Calculated properties

Within rev-vdW-DF2, an ordered monolayer of the aminosilane C15H35NOSi (O-H* + R-SiMe2(NMe2) → O-SiMe2R* + HNMe2, R = 11-hydroxyundecyl) on 4H-SiC (0001) bearing a single OH on each uppermost Si atom (molecules packed at 2.44 per nm², 1 to a cell) (remark: not checked against measurements; on the hexagonally stacked one of this polytype's two terraces) is found to have a reaction energy per molecule relative to the uncoated surface and gas-phase molecules (negative = favorable) of -0.92 eV and a SAM formation energy per area vs the unfunctionalized surface and gas-phase precursor (favorable when negative) of -2.3 eV/nm².
an extra Rh atom in amorphous SrTiO3 (charge 0, mean over cells) was studied in r²SCAN (remark: a learned potential made the glass), where its q_Bader(Rh) at the starting point of migration equals 0.07 e, its M_tot at the migration IS equals 1 μB, its minimum Rh–neighbour separation at the beginning of the migration path equals 2.03 Å and its elastic strain energy of the glass network at the start of migration equals 1.24 eV.
the O-site F dopant in amorphous InGaZnO (In/Ga/Zn = 2/1/1) (O site, first-shell In at 2.10, 2.17, 2.19 and 2.38 Å in the undefected cell) was studied in r²SCAN (remark: a learned potential made the glass; not checked against measurements; one site in one model), where its Fermi level, counted upwards from the conduction band minimum, at which the ion takes two electrons and parts into a neutral O vacancy and a distant ion (charge +1) equals 0.76 eV.
Within B3LYP-D4/C-PCM, the attack of water on SiF3-OZr(OH)3 (a cluster representing zirconium silicate) that breaks the Si–O bond in aqueous solution (3 additional explicit water molecules, pure water, associative mechanism) (remark: this method missed its lab check; the metal has fewer neighbors than in many solids, so may react far more easily than its film; the metal may hold too few waters; forms with a further bridge, which can be much lower, were left out) is found to have an increase in Gibbs energy at 25 °C across the pair of points setting the barrier in ωB97M-V of 43.8 kJ mol⁻¹.
Within harmonic transition-state theory on optB88-vdW//rev-vdW-DF2, the reaction MoCp2Cl2* → Mo(cyclo[CCHCHCHCH])CpCl2* + H* on Mo(110) precovered with 14.3 Al per nm² (in-plane cell area 1.75 nm²) (remark: the same calculation in rev-vdW-DF2 missed its lab check on clean surfaces' barriers; may be too fast, as any rise to the separated fragments isn't counted) is found to have a log10 k_f(200 °C) in s⁻¹ of 7.3, a log10 k_f(300 °C) in s⁻¹ of 8.1, a log10 k_f(400 °C) in s⁻¹ of 8.7 and a base-10 logarithm of the reactive sticking coefficient at 300 °C of 0.0.
gaseous Co(C9H18N)4 (C9H18N has SMILES CC(C)(C)C(=[N-])C(C)(C)C) (from the crystal with space group P-1, 2 formula units per primitive cell) was studied in rev-vdW-DF2, where its net dipole moment equals 0.00 D and its d_avg(Co–N) equals 1.793 Å.
Within transition-state theory on PBEsol with r2SCAN+rVV10's prefactor, one adsorbed Ga atom on the bare (10-10) surface of AlN (remark: the same calculation in r2SCAN+rVV10 missed its lab check on barriers) is found to have a Γ_hop per path in the easiest direction at 25 °C of 2.9e+10 s⁻¹ and a Γ_hop per path in the easiest direction at 100 °C of 6.9e+10 s⁻¹.
A C atom (in C5H7CuO2; bonded to O and 2 C; one of 2 alike) of the adsorbed product of the step O-H* + Cu(acac)2 → O-Cu(acac)* + Hacac on (101)-oriented α-cristobalite SiO2 with a single-silanol surface concentration of 4.9 × 10¹⁴ cm⁻² (surface concentration Γ = 0.61 nm⁻²) was studied in r2SCAN on r2SCAN+rVV10 geometries (remark: the product may have lower forms), where its ground-state q_Bader(C) equals 0.69 e, its net Bader charge of the core-ionized carbon atom, core-hole charge included equals -0.39 e and its adsorbate's uptake of Bader electrons in response to core ionisation (overstates the charge transfer) equals 0.20.
Within RPBE//rev-vdW-DF2, CCHC on O-precovered Ir(211) (5.5 O/nm²) (in-plane cell area 1.09 nm²) (remark: the same calculation in rev-vdW-DF2 missed its lab check on clean surfaces) is found to have a formation energy referenced to gas-phase CH4 and H2 of 4.91 eV and a coverage-induced change in adsorption energy from the clean surface (positive if weaker) of 0.62 eV.
Within HISS, C on O's site next to a vacancy of O in monoclinic HfO2 (P21/c) (on the O site with 4 Hf neighbours at a mean 2.20 Å and the O site with 3 Hf neighbours at a mean 2.08 Å, net spin 0 μB at charge +2 and 1 μB at charge +1, in a metastable form at charge +1) (remark: it has rearranged away from the named sites; one charge is never the lowest (negative U)) is found to have a generalized coordinate change ΔQ, charge states +2/+1 of 5.26 amu^½ Å and a peak atomic displacement for the +2/+1 charge-state pair of 0.72 Å.
Within r2SCAN+rVV10, Ga-doped polar orthorhombic Hf0.75Zr0.25O2 (Pca2₁) with Ga on 12.5% of cation sites and charge-compensating vacancies on 3.12% of O sites (fully relaxed, one Hf21Zr7Ga4O62 SQS, uniform shift-across (SA) switching path through Pbcm, O passing through the cation planes) (remark: not checked against measurements; includes an atom's hop to another site) is found to have a barrier height for polarization switching of 154.2 meV per formula unit, a total energy change on polarization reversal with the dopant configuration frozen of 19.0 meV per formula unit and a spontaneous polarization P_s (half the switched charge along c) of 76.4 μC/cm2.
Within r²SCAN, an O atom (bonded to 3 In at 2.06 to 2.09 Å) in indium zinc oxide (amorphous, 2 In per 1 Zn) (quenched, defect-free, sample ID 8) (remark: such values missed their lab check; a learned potential made the glass) is found to have a C_Q(¹⁷O) of 5.18 MHz and an asymmetry η_Q of the quadrupole coupling tensor of 0.33.
Within ωB97M-V/C-PCM//B3LYP-D4, the Ge(OH)3-OSiH3 + OH⁻ reaction (aqueous, Ge-O cleavage, SiGe oxide cluster model) (plus 6 explicit H2O, etchant conc. 1 M, proceeding associatively) (remark: this method missed its lab check; in ωB97M-V/SMD it lies below a neighboring minimum, so is no barrier from that side) is found to have a free energy of the hydrogen-transfer transition state TS2 with respect to the isolated reactants at 25 °C of -2.4 kJ mol⁻¹.
Vacancy-assisted beryllium migration in tantalum mononitride (P-6m2) (substitutional on the N site, paired with V_N) was studied in optB86b-vdW on r2SCAN geometries (remark: not checked against measurements; activation energies built on it missed their lab check), where its migration energy in the (001) plane equals 3.51 eV, its E_m (3D), upper bound equals 5.72 eV and its energy of the highest solute–vacancy exchange transition state above the lowest-energy solute–vacancy pair equals 0.80 eV.
Within r2SCAN+rVV10, the band of the antisymmetric Ru-C stretch of CH bonded to two C and Ru (mixed with the skeletal bend at CH bonded to two C and Ru; 2 modes per cell) at the reacting site after the step RuCp2 → C10H9Ru* + H* (RuCp2 dissociates at a C-H bond of a ring) on clean Ru(0001) (in-plane cell area of 1.0 nm²) (remark: such values missed their lab check in r2SCAN+rVV10; the product may have lower forms) is found to have a position of the band's lowest-lying mode in the harmonic approximation of 406 1/cm and a highest harmonic normal-mode frequency within the band of 415 1/cm.
Within RPBE//r2SCAN+rVV10, the reaction Ni* + 2 HCl(g) + 2 NH3(g) → NiCl2(NH3)2(g) + H2(g) at the added Ni atom (originally bonded to 3 Ni) on adatom on Ni(111) (surface area of 1.30 nm² per cell) (remark: not checked against measurements; another spin state is close in energy) is found to have a ΔE_rxn per atom removed (overall reaction) of -1.91 eV.
Within ωB97M-V//r2SCAN+rVV10, the reaction O-H* + ZnEt2 → O-ZnEt* + C2H6 (first ligand exchange) on hydroxylated (111) surface of bixbyite-type Y2O3, bearing 3.1 bridging OH groups per square nanometre (A = 1.94 nm² per surface cell) (remark: r2SCAN+rVV10 missed its lab check on barriers) is found to have an activation energy from the adsorbed state of 1.25 eV, an E_TS relative to separated reactants of -0.19 eV, an activation energy of the reverse reaction starting from the adsorbed products of 1.25 eV and a max(E_j − E_i) over all states i and later states j of the reaction path, including the desorbed state of 1.25 eV.
interstitial carbon near the interfaces of SiO2 with the two polar faces of 4H-SiC (model 3) (4.8 Å into a-SiO2 from interface 1 (Si-face 4H-SiC(0001)/SiO2), coordinated by 1 O and 1 Si in charge state +2, by 1 O and 2 Si in charge state -2) was studied in TASK (remark: one site in one model; a metastable level in HSE06; includes a wider rearrangement of the stack; the defect moves or rebonds away from this site; its depth differs with its charge; the same calculation in HSE06 missed its lab check), where its E(+2/+1) − E_V in terms of the 4H-SiC valence band edge equals 0.29 eV.
Within r2SCAN + harmonic transition-state theory, a single oxygen vacancy near the interface between (100)-oriented orthorhombic Hf0.5Zr0.5O2 and the amorphous SiO2 beneath it (5.9 Å into the orthorhombic Hf0.5Zr0.5O2 from interface 1, total charge +2, reaction: H in the O vacancy + H on a nearby anion → the vacancy + H2) (remark: one path at one site in one model; the reactants have a lower arrangement; only H's modes are counted; no tunnelling; not checked against measurements) is found to have a KIE (k_H/k_D) of the forward reaction at 125 °C of 2.4 and a KIE (k_H/k_D) of the forward reaction at 400 °C of 1.9.
Within B2GP-PLYP-D3(BJ)//ωB97X-D3(BJ), gaseous NbCl4(OiPr) (name: tetrachloro(isopropoxo)niobium) (remark: not checked against measurements; the ion is at best metastable) is found to have an adiabatic IP of 9.48 eV.
Within r²SCAN, vacancy-assisted bismuth migration in AlTiN2 (I4_1/amd) (atomically ordered alloy, impurity substituting for nitrogen and paired with a vacant nitrogen site) (remark: not checked against measurements) is found to have a solute–vacancy binding enthalpy at 0 K (positive when the pair is bound) of 1.32 eV.
gaseous TiF(NH3) (name: amminefluorotitanium) was studied in binary-encounter-Bethe (BEB) theory on G0W0 levels//ωB97X-D3(BJ) (remark: not checked against measurements; a ground state's spin is unsure), where its total EI cross section (50 eV) equals 9.52 Å², its total EI cross section (70 eV) equals 10.1 Å², its total EI cross section (100 eV) equals 9.92 Å², its total EI cross section (200 eV) equals 8.20 Å², its total EI cross section (500 eV) equals 5.03 Å² and its total EI cross section (1000 eV) equals 3.10 Å².
Within r2SCAN+rVV10, the ligand transfer F* + B(CH3)3 → CH3* + BF(CH3)2, which hands CH3 to a top Li atom (originally bonded to 5 F) on LiF(100) (1.18 nm² cell) is found to have a ZPVE correction to the adsorption energy before reaction of 0 eV.
Within ωB97M-V/C-PCM//B3LYP-D4, the aqueous oxidation of the SiF-Si back bond at a corner site of an H-capped Si10 cluster modelling silicon (111), by H2O2 with HF (stepwise oxidation by 1 molar preassociated etchant with 3 added explicit waters) (remark: this method missed its lab check; a structure keeps a stray imaginary mode) is found to have a free energy of the adduct intermediate relative to the isolated reactants at 25 °C of 84.8 kJ mol⁻¹.